[HSE06 ΔSCF on r2SCAN+rVV10 geometries] H-covered Si(100)-p(2×1) with all dimers doubly occupied (one H per dimer Si), C atom (in C3H8N; bonded to 3 H and C) of the adsorbed product of the step Si-H* + Hf(NEtMe)4 → Si-NEtMe* + HfH(NEtMe)3, surface coverage 0.85 nm⁻² (remark: the product may have lower forms): C 1s binding energy (referenced to the vacuum level of the adsorbate-free surface, calibrated to one measured line) = 289.48 eV
[DD-PBE0 + transition-state theory with r2SCAN prefactors] oxygen vacancy (V_O) in amorphous indium gallium zinc oxide with In:Ga:Zn = 5:1:6, 162-atom model no. 4 (remark: a learned potential made the glass; not checked against measurements): log10 of the defect diffusion coefficient in cm²/s for charge state +2 at 100 °C = -18.7, log10 of the defect diffusion coefficient in cm²/s for charge state +2 at 200 °C = -15.0, log10 of the defect diffusion coefficient in cm²/s for charge state +2 at 300 °C = -12.6, log10 of the defect diffusion coefficient in cm²/s for charge state +2 at 400 °C = -10.9
[ωB97M-V/SMD//B3LYP-D4] aqueous cleavage of the Si-O bond of Si(OH)3-OH by acetic acid, with 3 extra explicit water molecules and 1 M etchant, via an associative route (remark: this method missed its lab check): G(reactant complex) − G(separated reactants) at 25 °C = 15.7 kJ mol⁻¹, relative Gibbs energy of TS1 (Si-O bond forming and H transfer, 25 °C, separated reactants taken as zero) = 68.9 kJ mol⁻¹, free-energy difference at 25 °C (first intermediate, an adduct, minus separated reactants) = 51.1 kJ mol⁻¹, ΔG of the second intermediate vs. separated reactants (adduct, 25 °C) = 51.0 kJ mol⁻¹, Gibbs energy of the Si–O cleavage transition state (TS2) at 25 °C measured from the reactants at infinite separation = 62.6 kJ mol⁻¹, Gibbs free energy change from the separated reactants to the product complex at 25 °C = 29.1 kJ mol⁻¹
[transition-state theory with Eckart tunneling on PBE0-D3(BJ)//ωB97X-D3(BJ)] gas-phase oxidative addition Pt(CH3)2(cod) + Si2H6 → Pt(SiH3)2(CH3)2(cod), cod: 1,5-cyclooctadiene (remark: the same calculation in ωB97M-V missed its lab check on rates; may be far slower at low pressure): log10 k at 100 °C (high-pressure limit, k in cm³ molecule⁻¹ s⁻¹) = -25.7, log10 k at 200 °C (high-pressure limit, k in cm³ molecule⁻¹ s⁻¹) = -23.6, log10 k at 300 °C (high-pressure limit, k in cm³ molecule⁻¹ s⁻¹) = -22.2, log10 k at 400 °C (high-pressure limit, k in cm³ molecule⁻¹ s⁻¹) = -21.2
[PBEsol on r2SCAN geometries] Rh [Fm-3m, cubic], In on Rh's site at the top of the slip by 1/6[11-2] on (111) (remark: not checked against measurements): ΔE_seg (site adjacent to the fault plane, nearest position, negative = segregation favored) = -0.200 eV
[B2GP-PLYP-D3(BJ)//ωB97X-D3(BJ)] gaseous GaO(OH), name: hydroxooxogallium (remark: not checked against measurements; spin-contaminated): vertical detachment energy of the anion = 2.82 eV
[r2SCAN+rVV10] monolayer MoS2, with one top S in 16 missing, etch step Br2(g) → Br (held as an anion, near the surface but with no covalent bond to it) + Br (on 3 Mo) (Br2 breaking its Br-Br bond), A_cell = 1.40 nm² (remark: charges from the smooth valence density): Bader charge summed over all atoms from the incoming gas in the adsorbed-product configuration = -0.78 e
[PBEsol] phosphorus atom replacing aluminum at the Σ3 [1-10](112) symmetric tilt grain boundary in RhAl of CsCl type, 1 solute atom per 0.87 nm² (remark: not checked against measurements): free-surface minus interface segregation energy per solute atom (Rice-Wang, negative = embrittling), with the most stable site on either fracture surface = -1.51 eV
[r2SCAN with HSE06 band edges] zincblende GaAs, Ti interstitial (remark: a lower state may be missing): ZPL (e⁻ capture at q = +2) = 0.92 eV, Franck–Condon relaxation energy on electron trapping by the +2 charge state = 0.11 eV, mean phonon energy Eph for capture of an electron by the +2 charge state = 26 meV, lower-bound Huang-Rhys factor for capture of an electron by the defect with charge +2 = 4.2, classical NMP barrier (e⁻ capture, initial charge state +2) = 1.53 eV, photoluminescence linewidth at 300 K for recombination of a conduction-band electron with the defect in charge state +2 = 0.18 eV
[optB88-vdW//rev-vdW-DF2] SiCl3I adsorbed on the Si-terminated TaSi2(10-12) surface (remark: the same calculation in rev-vdW-DF2 missed its lab check on binding energies): harmonic Gibbs free energy of adsorption at 10 Pa and 200 °C = 0.68 eV, harmonic Gibbs free energy of adsorption at 10 Pa and 300 °C = 0.93 eV, harmonic Gibbs free energy of adsorption at 10 Pa and 400 °C = 1.18 eV
[r2SCAN] amorphous Ga-Zn oxide (Ga:Zn = 5:1), O atom (bonded to 2 Ga and 1 Zn; 3.52 Å from the defect) at interstitial H (charge -1; as a hydroxyl; nearest metals Ga at 2.3 Å, Zn at 2.4 Å, Ga at 2.5 Å, Ga at 2.6 Å and Ga at 2.7 Å) (remark: such values missed their lab check; a learned potential made the glass; metals trap two of the electrons, and in HSE06 such forms are almost never as stable as charge +1; includes a lasting rearrangement of the glass): NQCC C_Q for ¹⁷O = 4.48 MHz, asymmetry ηQ of the quadrupole coupling tensor = 0.61
[optB88-vdW//rev-vdW-DF2] MoSi2(110) surface step SiF4(a) → SiF3(a) + F(a) (tetragonal phase, Mo/Si-terminated) (remark: not checked against measurements): reaction energy relative to isolated adsorbed species, without coadsorbate interactions = -0.52 eV
[PBE0-D3(BJ) on r2SCAN+rVV10 geometries] hydrogenated amorphous silicon, with 10% H (modelled as H12Si108), one N2 molecule, at one cell's bottleneck, in a ring of 11 Si atoms, centred 1.91 Å from the nearest atom of the undisturbed glass, closest contact N to H 2.22 Å (remark: not checked against measurements; a learned potential made the glass; bonds of the glass change; for the intact gas, which may also react with the glass; the gas is partly an ion, which semilocal DFT favours): percolation barrier for permeation through the glass, measured from the free gas = 3.50 eV, diffusion activation energy ED (maximum along the most favourable pathway through the glass, measured from the most stable site) = 3.77 eV
[r2SCAN+rVV10//rev-vdW-DF2] dissociation of adsorbed H2 into 2 H adatoms on Mo(110) with C6H6 preadsorbed at 2.3 nm⁻², slab cell with a surface area of 1.75 nm² (remark: the same calculation in rev-vdW-DF2 missed its lab check on clean surfaces' barriers; the clean surface's cell may differ in width): transition-state energy relative to that on the clean surface, both referenced to the gas phase = -0.05 eV
[HSE06 on r2SCAN geometries] amorphous Ga2O3, O atom (bonded to 3 Ga; 3.63 Å from the defect) at interstitial H (charge -1; as a hydroxyl; nearest metals Ga at 2.4 Å, Ga at 2.4 Å, Ga at 2.5 Å, Ga at 2.8 Å and Ga at 3.2 Å) (remark: such values missed their lab check; a learned potential made the glass; metals trap two of the electrons, and in HSE06 such forms are almost never as stable as charge +1; includes a lasting rearrangement of the glass): NQCC C_Q for ¹⁷O = 5.21 MHz
[transition-state theory on rev-vdW-DF2//r2SCAN+rVV10] (10-10) face of AlN with one F adsorbed on each topmost Al site and one H on each topmost N site, etch step *AlF + *NH + HF(g) → *AlF-F + *NH-H (HF splitting its H-F bond over AlF and NH), A_cell = 0.93 nm² (remark: not checked against measurements): log10 of the rate of passage through the TS in s⁻¹ per free site from the gas-phase reactant at 1 Torr and 25 °C = -17.8, log10 of the rate of passage through the TS in s⁻¹ per free site from the gas-phase reactant at 1 Torr and 250 °C = -9.2, log10 of the rate of passage through the TS in s⁻¹ per free site from the gas-phase reactant at 1 Torr and 600 °C = -4.6, log10(k/s⁻¹) for barrier crossing from the adsorbed state at 25 °C = -15.2, log10(k/s⁻¹) for barrier crossing from the adsorbed state at 250 °C = -3.7, log10(k/s⁻¹) for barrier crossing from the adsorbed state at 600 °C = 2.4
[HSE06 on r2SCAN+rVV10 geometries] polar orthorhombic (Pca21) ZrO2 with Sr on 3.12% of the cation sites and compensating vacancies on 1.56% of the O sites, (111) film, equibiaxial strain 0%, one SQS realization (Zr31SrO63), lowest unconstrained path found for polarization switching in 32 f.u. (remark: not checked against measurements): switching barrier Eb = 28.8 meV per formula unit
[r2SCAN+rVV10] hydroxylated α-cristobalite SiO2(101) (4.9 OH/nm², single silanols), etch step (*O)3SnF + HCl(g) → (*O)2SnClF···*OH (HCl adding across the Sn-O back bond; Sn in place of the reacting Si atom), A_cell = 1.63 nm²: slab valence band maximum (VBM) including surface states, relative to vacuum, before reaction = -8.28 eV, slab conduction band minimum (CBM) including surface states, relative to vacuum, before reaction = -3.32 eV, Δμz per cell (TS − initial surface, z pointing out of the surface) = 0.07 e Å
[scalar-relativistic MP2] pair of neutral Mg and Zn atoms in vacuum, lowest electronic state found, head-on collision, vs. center-of-mass energy (remark: not checked against measurements): r_min at 1 eV = 2.259 Å, r_min at 3 eV = 1.910 Å, r_min at 10 eV = 1.501 Å, r_min at 30 eV = 1.165 Å, r_min at 100 eV = 0.887 Å, r_min at 300 eV = 0.667 Å
[r2SCAN on r2SCAN+rVV10 geometries] ZrSiO4 glass, reaction Si-O + H2O → Si-OH + H-O of one molecule with one Si-O bond, local environment of one typical 1.58 Å bond: 4 O around the attacked Si, 1 Si and 1 Zr around the departing O, with a 140° bond angle at the latter (remark: barely checked against measurements; a learned potential made the glass; other bonds change too; probably about 0.2 eV too low, to judge by coupled cluster on molecules; the search is unsure in glasses with a metal; includes the molecule's move from another atom, where it may react more easily; the attacked bond doesn't fully break): Ea (from the molecule's lowest state next to the bond) = 2.14 eV
[ωB97M-V without VV10//ωB97X-D3(BJ)] gaseous HfH2Cl2, name: dichlorodihydridohafnium (remark: not checked against measurements): mean static electronic polarisability = 10.5 Å^3
[HSE06] anatase TiO2 [I4_1/amd, tetragonal], Ge dopant on a Ti site, lowest-energy configuration for each charge state (remark: the supercell may bias an open shell's anisotropy; not checked against measurements): lowest diagonal component of the elastic dipole tensor in its principal axes, for charge state +1 and a Fermi level at the valence band edge (positive if it swells the crystal) = -3.0 eV, median eigenvalue of Pij for q = +1 and EF = Ev (positive = lattice expansion) = -0.2 eV, maximum principal elastic dipole, charge +1, EF − E_VBM = 0 (positive for expansion) = 0.5 eV
[r2SCAN-D4//ωB97X-D3(BJ)] gaseous AlH2(iPr), name: dihydrido(isopropyl)aluminium: IP_ad = 8.12 eV
[B2GP-PLYP-D3(BJ)//ωB97X-D3(BJ)] dissociative electron capture by gaseous IF3 to give IF2 + F⁻ (remark: not checked against measurements): thermochemical threshold Eth(0 K) = -0.46 eV
[rev-vdW-DF2] coherent epitaxial Nb layer on the clean θ-TaN(0001) surface with Ta as the outermost substrate layer (remark: the same calculation in r2SCAN+rVV10 missed its lab check on wetting; the program warned about an electronic state): Eb(1 ML) = (E_slab + N E_atom − EML/slab)/N = 7.55 eV
[r2SCAN] amorphous InGaZnO4, Ga atom (bonded to 4 O; 3.19 Å from the defect) at an O vacancy (charge 0; the missing O was bonded to 1 In, 1 Ga and 1 Zn; nearest metals Ga at 1.8 Å, In at 2.1 Å, Zn at 2.4 Å, Ga at 2.8 Å and Ga at 3.2 Å) (remark: such values missed their lab check; a learned potential made the glass; it may ionize in a larger cell): ⁷¹Ga quadrupolar coupling constant C_Q = -18.7 MHz, asymmetry ηQ of the quadrupole coupling tensor = 0.68
[optB88-vdW//r2SCAN+rVV10] clean W(110) surface, reaction AlMe2(OiPr) → AlC4H10O* + CH3* (AlMe2(OiPr) = isopropoxodimethylaluminium) at a full inhibitor layer of butanethiol (bound by BuSH → C4H9* + S* + ½ H2; 2.7 per nm²), less one molecule per cell,, in-plane cell area 1.48 nm² (remark: not checked against measurements): transition-state level, with the zero of energy at the separated reactants = -1.89 eV, activation barrier relative to the adsorbed state = 0.26 eV, increase in TS energy caused by the inhibitor, relative to the uninhibited surface, each at its best site = 0.65 eV, ΔE_rxn (separated reactants → adsorbed products) = -2.13 eV
[r2SCAN + Landauer transport] aluminum replacing ruthenium at a Σ9 (221)/[1-10] symmetrical tilt grain boundary in RuAl with the CsCl structure, boundary loaded with 1.25 solute atoms per nm² (remark: this method missed its lab check on pure metals' clean boundaries; may not be converged): excess specific resistance relative to the clean boundary = 0.262 fΩ m², RA = 1.11 fΩ m², average electron reflection coefficient = 60.5 %, Landauer G/A = 0.5441 ×10¹⁵ S/m²
[HSE06] SiO2 on a Si(001) substrate (model #4), Si dangling bond (backed by three Si, a centre of the Pb family) near the interface, 1.3 Å deep in Si, measured from interface 1 (remark: one site in one model; this method failed its lab check): thermodynamic transition level ε(0/-1) relative to the Si valence band maximum = 0.99 eV, CTL (0/-1) depth below the Si CBM = 0.14 eV, Et − Ev (0/-1), a-SiO2 = 4.39 eV, Ec − E(0/-1), amorphous SiO2 = 3.08 eV
[transition-state theory on optB88-vdW//r2SCAN+rVV10] a-Al2O3 slab with 7.2 surface OH per nm², MoCl5 adsorbed, in-plane cell area 1.11 nm² (remark: not checked against measurements; includes a rearrangement of the surface; one patch of a glass that a learned potential made; the reference surface relaxed to a lower form; the slab has a lower form): activation energy of non-dissociative desorption at 250 °C (Arrhenius) = 1.81 eV, common logarithm of k_des in s⁻¹ for the molecularly adsorbed species leaving intact at 150 °C = -3.9, common logarithm of k_des in s⁻¹ for the molecularly adsorbed species leaving intact at 250 °C = 0.3, common logarithm of k_des in s⁻¹ for the molecularly adsorbed species leaving intact at 350 °C = 3.1, common logarithm of k_des in s⁻¹ for the molecularly adsorbed species leaving intact at 450 °C = 5.1
[ωB97M(2)//PBE0-D3(BJ)] gas-phase reaction SiF3Br → SiF3 + Br: BDE_298 = 414.1 kJ mol⁻¹
[ωB97M-V//ωB97X-D3(BJ)] gaseous GaCl(dmae), name: chloro(2-dimethylaminoethoxo)gallium (remark: not checked against measurements): adiabatic EA = 2.03 eV